First-principles data

MoGa in Pnma by r2SCAN-L → ΔEf 0.14 eV per atom
monoclinic PtRu2NiGe4 in Pm by RPA@r2SCAN → ΔEf -0.31 eV per atom
rhombohedral InSnSb in R3m by SOGGA → ΔEf 0.00 eV per atom
rhombohedral BaAu2Si in R3m by PBEsol+D3(BJ) (remark: doubtful: it includes the strain energy of another functional's geometry) → ΔEf -0.36 eV per atom
Mn2IrCo2NiAl2 in Imma by r2SCAN (remark: doubtful: it includes the strain energy of another functional's geometry) → ΔEf -0.53 eV per atom
SnHg2Mg3Se6 in C2 by PBEsol → ΔEf -0.70 eV per atom
triclinic C18H12P4 in P-1 by BEEF-vdW (remark: doubtful: it includes the strain energy of another functional's geometry) → ΔEf 0.13 eV per atom
rhombohedral Hf5ZrS3 in R3 by SCAN (remark: doubtful: it includes the strain energy of another functional's geometry) → ΔEf -1.13 eV per atom
Hf5Co in Cmmm by HSE06 → ΔEf 0.06 eV per atom
tetragonal Ba2AgCd4Al3 in P-4m2 by HSE06 (remark: doubtful: it includes the strain energy of another functional's geometry) → ΔEf -0.22 eV per atom
rhombohedral InAsS2 in R-3m by r2SCAN+D3(BJ) (remark: doubtful: it includes the strain energy of another functional's geometry) → ΔEf -0.27 eV per atom
rhombohedral Hf5C4O in R-3m by HSE06 → ΔEf -1.37 eV per atom
Gd3Pb7 in Cmmm by MACE-MPA-0 (machine-learned potential) → ΔEf -0.36 eV per atom
cubic NaRhAs in P213 by WC → ΔEf -0.18 eV per atom
rhombohedral Ti2GaN in R-3m by N12 → ΔEf -1.19 eV per atom
tetragonal Ca2Cd4Zn3Ga in P-4m2 by r2SCAN → ΔEf -0.22 eV per atom
tetragonal Ta3Mo4 in I4/mmm by rSCAN (remark: doubtful: it includes the strain energy of another functional's geometry) → ΔEf -0.20 eV per atom
cubic VCo2 in Fd-3m by MACE-MPA-0 (machine-learned potential) → ΔEf -0.03 eV per atom
rhombohedral Pb3SeO6 in R-3 by PBEsol → ΔEf -0.99 eV per atom
Ag2ZnSnSe2Te2 in C2 by BEEF-vdW → ΔEf -0.27 eV per atom
Ba2Cu2HfS5 in C2/m by PBEsol → ΔEf -1.51 eV per atom
tetragonal Pd8Tl in I4/mmm by MACE-MPA-0 (machine-learned potential) → ΔEf -0.09 eV per atom
orthorhombic Al2Ga2N2PAs in Amm2, ordered Amm2 structure with 50% unlike-atom pairs by WC (remark: doubtful: it includes the strain energy of another functional's geometry) → ΔEf -0.41 eV per atom
CmSe2 in P4/nmm by PBEsol → ΔEf -1.56 eV per atom
trigonal Pt3SeS3Te2 in P3m1 by LDA (remark: doubtful: it includes the strain energy of another functional's geometry) → ΔEf -0.41 eV per atom
monoclinic Fe3Mn2Pt4Ni3 in P2/m by r2SCAN (remark: doubtful: it includes the strain energy of another functional's geometry) → ΔEf -0.27 eV per atom
cubic NiRhAl2 in Fm-3m by RPA@PBEsol (remark: doubtful: it includes the strain energy of another functional's geometry) → ΔEf -0.79 eV per atom
rhombohedral LaCuAl4Ge2 in R-3m by HSE06 (remark: doubtful: it includes the strain energy of another functional's geometry) → ΔEf -0.42 eV per atom
Zn5HgSSe5 in R3 by r2SCAN → ΔEf -0.74 eV per atom
monoclinic Sn2SeTe in Cm by HSE06 (remark: doubtful: it includes the strain energy of another functional's geometry) → ΔEf -0.33 eV per atom
Ge6H12N3OP in R3m by PBEsol (remark: doubtful: it includes the strain energy of another functional's geometry) → ΔEf 0.00 eV per atom
tetragonal Lu4FeCd3 in P4/mmm by r2SCAN → ΔEf -0.19 eV per atom